Na2ZnPH in P21/m
functional: PET-MAD-S 1.6 (machine-learned potential)
remark: without LO-TO splitting
highest phonon wavenumber at q = 0 (without LO–TO splitting): 1248 cm-1

TiMo2Al2 intermetallic, thin film exposing the (100) face, ca. 10 Å thick, in the ordered crystal's own setting
functional: BEEF-vdW
DOS near E_F (about ±0.2 eV): 0.732 states/eV per atom

Al6P5As in C222, substitutional Te on the As site (Te_As), substituted fraction x = 1/6
functional: DFT-HSE06
theoretical largest E_g near the Fermi energy: 2.035 eV
theoretical highest occupied to lowest unoccupied eigenvalue gap: 0.000 eV

Ga3SeS2 in Cm, ultrathin sheet, 1 monolayer
functional: HSE06+D3(BJ)
remark: doubtful
ionization potential (IP): 6.49 eV

Ca2Pd2Bi in P4/mbm
functional: rev-vdW-DF2
DOS near E_F (about ±0.2 eV): 0.418 states/eV per atom

vanadium hafnium tantalum carbide (VHf4TaC6) in P1, neutral Hf vacancy (Vac_Hf) (site 2 of 4), 36-site supercell, all Δμ = 0 relative to the elemental phases
functional: DFT-PBEsol
defect formation energy: 7.60 eV

GeTiSe3 in R-3, ultrathin sheet, 2 monolayers
functional: DFT-r2SCAN
ionization potential (IP): 5.33 eV

magnesium mercury sulfide (MgHg3S4) in P-43m, substitutional In on the Mg site (In_Mg), substituted fraction x = 1/4
functional: optB88-vdW
remark: doubtful: it includes the strain energy of another functional's geometry
energy of substitution: 2.06 eV

spinel MgIn2Se4, substitutional Sb on the Se site (Sb_Se), Sb doping level: 3.12%
functional: HSEsol
total spin moment m_s of the cell: 1 μB
highest spin moment of any atom: 0.355 μB

Ni3ZnC in Pm-3m, Ga substituting for Zn, 1 in 8
functional: DFT-HSE06
DOS near E_F (about ±0.4 eV): 0.471 states/eV per atom

CeNiAl3Si in Cm
functional: PET-OMat-S (machine-learned potential)
formation energy: -0.55 eV atom⁻¹

beta-Al2TiO5, substitutional P on the Al site (P_Al), substituted fraction x = 1/12
functional: DFT-PBEsol
remark: doubtful: the cell isn't fully relaxed
energy of substitution: 5.20 eV

chromium iron gallium nitride (Cr2FeGaN) in P4/mmm
functional: DFT-r2SCAN
highest spin moment of any atom: 2.331 μB

Ba2Pt5Si in I4mm
functional: DFT-PBEsol
DOS near E_F (about ±0.4 eV): 0.368 states/eV per atom

Cu2Al intermetallic in I41/amd
functional: DFT-HSE06
theoretical band gap: 0.00 eV

RbKNaSb in P-3m1, (10-10) surface, 9.7 Å film
functional: MS1
CBM depth below vacuum: 2.08 eV

Mg2CuAl intermetallic, thin film exposing the (0001) face, slab thickness of about 13 Å, indexed in the ordered cell, Mg atoms nearest the surface replaced with Zn
functional: HISS
theoretical band gap: 0.00 eV

GeSi7 in P2/c, neutral Ge interstitial (Ge_i), 32-atom simulation cell, Si-rich chemical potentials
functional: PET-MAD-S 1.6 (machine-learned potential)
defect formation energy: 4.38 eV

Nb6WZn intermetallic in I4/mmm, substitutional Cu on the Zn site (Cu_Zn), substituted fraction x = 1/4
functional: PET-OMAD-S (machine-learned potential)
energy of substitution: 0.32 eV

cesium potassium sodium phosphide (CsKNaP) in P-3m1
functional: HSE12s
theoretical band gap: 0.92 eV

YGa5Al in P4/mmm, neutral Ga interstitial, 28-atom cell
functional: DFT-r2SCAN
DOS near E_F (about ±0.4 eV): 0.362 states/eV per atom

PdNb2Te5Se in Cm
functional: r2SCAN+rVV10
DOS near E_F (about ±0.4 eV): 0.271 states/eV per atom
mixing energy relative to PdNb2Se6 and PdNb2Te6 in the C2/m structure: 6.815 meV/atom

Rh3Pd in I4/mmm
functional: MACE-MPA-0 (machine-learned potential)
formation energy: 0.07 eV atom⁻¹

MgCo intermetallic in Fd-3m, neutral interstitial N (N_i), calculated in a cell of 24 atoms
functional: HSE12s
remark: doubtful
total spin moment m_s of the cell: 22.23 μB

lanthanum rhodium aluminum germanide (La3RhAl3Ge2) in P-62m, (10-10) surface plane, 18.7 Å thick
functional: DFT-HSE06
theoretical band gap: 0.00 eV

Ca2Mg3Ir intermetallic in P63/mmc, (10-10) surface plane, 10.2 Å thick
functional: vdW-DF-cx
DOS near E_F (about ±0.2 eV): 0.622 states/eV per atom

nickel gold indium antimonide (Ni2AuInSb) in P3m1, substitutional Sn on the Sb site (Sn_Sb), substituted fraction x = 1/6
functional: DFT-HSE06
energy of substitution: -0.01 eV

SrNi4In2 intermetallic in I4/mcm
functional: DFT-PBEsol
C33: 156.8 GPa
C44: 31.65 GPa
Poisson's ratio from the Hill-averaged bulk and shear moduli: 0.344
longitudinal sound velocity v_l (polycrystalline): 4.053 km s⁻¹
aggregate shear-wave velocity V_S: 1.979 km s⁻¹
Debye temperature (elastic): 257.6 K

Ta4Mo2RuCo in R-3m, W substituting for Mo, 1 in 8
functional: DFT-HSE06
energy of substitution: 0.37 eV

barium tin germanide (BaSn2Ge2) in I4/mmm
functional: DFT-PBEsol
lowest zone-center optical phonon frequency (negative if imaginary): 62.18 cm-1

NbMo2SSe5 in Cm
functional: SCAN+rVV10
remark: doubtful: it includes the strain energy of another functional's geometry
formation energy: -0.82 eV atom⁻¹

LaBS3 (100) in P21/m, 15.1 Å thick
functional: LAK
ionization potential (IP): 5.93 eV